Mg3 S1 Se1 Te1 [Imm2]
functional: MACE-MPA-0 (machine-learned potential)
modulus of rigidity (Hill average): 17.21 GPa
E_Hill: 45.97 GPa
polycrystalline Poisson's ratio ν (Hill average): 0.336
aggregate compressional wave velocity VP: 4.757 km/s
polycrystalline transverse sound velocity: 2.366 km/s
Debye characteristic temperature from elastic data: 260.2 K

Ti3Nb2Ru3 [Cmmm]
functional: PET-OMat-S (machine-learned potential)
modulus of rigidity (Hill average): 72.36 GPa
E_Hill: 192.9 GPa
polycrystalline Poisson's ratio ν (Hill average): 0.333
aggregate compressional wave velocity VP: 5.879 km/s
polycrystalline transverse sound velocity: 2.940 km/s
Debye characteristic temperature from elastic data: 392.2 K

C2 Fe1 N3 Ti4 [R3m]
functional: PET-OMat-S (machine-learned potential)
modulus of rigidity (Hill average): 172.0 GPa
E_Hill: 425.6 GPa
elastic modulus C11: 516.6 GPa
elastic modulus C12: 159.6 GPa
elastic modulus C13: 155.2 GPa
elastic modulus C33: 456.9 GPa

C2 Fe2 Y1 [I4/mmm], using the LaFe₂C₂ cell parameters
functional: PET-OMat-S (machine-learned potential)
modulus of rigidity (Hill average): 47.35 GPa
E_Hill: 121.7 GPa
elastic modulus C11: 212.2 GPa
elastic modulus C12: 31.63 GPa
elastic modulus C13: 53.49 GPa
elastic modulus C33: 153.0 GPa

In1 Pt6 Sb1 [P4/mmm]
functional: PET-OMat-S (machine-learned potential)
modulus of rigidity (Hill average): 45.61 GPa
E_Hill: 126.5 GPa
elastic modulus C11: 229.6 GPa
elastic modulus C12: 168.3 GPa
elastic modulus C13: 159.0 GPa
elastic modulus C33: 235.2 GPa

Be1 Mg1 Mn2 Te4 [R3m]
functional: HSE06 hybrid DFT
remark: not the ground state
modulus of rigidity (Hill average): 15.18 GPa
E_Hill: 40.66 GPa
elastic modulus C11: 62.12 GPa
elastic modulus C12: 29.38 GPa
elastic modulus C13: 29.49 GPa
elastic modulus C33: 81.79 GPa

ZrMnO4 [P21/c]
functional: MACE-MPA-0 (machine-learned potential)
modulus of rigidity (Hill average): 79.63 GPa
E_Hill: 203.8 GPa
polycrystalline Poisson's ratio ν (Hill average): 0.280
aggregate compressional wave velocity VP: 7.195 km/s
polycrystalline transverse sound velocity: 3.980 km/s
Debye characteristic temperature from elastic data: 583.7 K

ordered Cs₂AgAs₀.₅P₀.₅ [Amm2]
functional: MACE-MPA-0+D3(BJ) (machine-learned potential)
modulus of rigidity (Hill average): 10.00 GPa
E_Hill: 25.95 GPa
polycrystalline Poisson's ratio ν (Hill average): 0.297
aggregate compressional wave velocity VP: 2.588 km/s
polycrystalline transverse sound velocity: 1.390 km/s
Debye characteristic temperature from elastic data: 142.3 K